DFT results

* hydroxylated monoclinic ZrO2(-111) surface (4.5 bridging OH/nm²), Ti atom (bonded to 4 Cl, and to 2 O of the surface) of intact adsorbed TiCl4, areal coverage of 0.75 per square nanometer: PBEsol ΔSCF on r2SCAN+rVV10 geometries (remark: not checked against measurements; a bond of the surface opens; less sure, as electrons probably drifted into a level that the hole pulls down; less sure for a transition metal in a compound) Ti 2p3/2 core-level shift with respect to Ti bound to 4 Cl atoms in gaseous TiCl4 -2.22 eV
* clean (100) surface of TiN, surface Ti atom (bonded to 5 N, and to C of the adsorbate; level with the adsorbate-free surface's top heavy atom) beside intact adsorbed CF3, areal coverage of 0.86 per square nanometer: RPBE ΔSCF on r2SCAN+rVV10 geometries (remark: its lab check passed, but had no case like this) ΔBE(Ti 2p3/2) vs. the substrate peak 0.13 eV
* TiO2(001) (anatase, hydroxylated, terminal OH at 4.7 nm⁻²), surface Ti atom (bonded to 6 O; 1.5 Å below the adsorbate-free surface's top heavy atom) beside intact adsorbed Hf(OMe)4, areal coverage of 0.78 per square nanometer: HSE06 ΔSCF on r2SCAN+rVV10 geometries (remark: its lab check passed, but had no case like this; the real surface's full reconstruction is left out; less sure for a transition metal in a compound) ΔBE(Ti 2p3/2) vs. the substrate peak -0.10 eV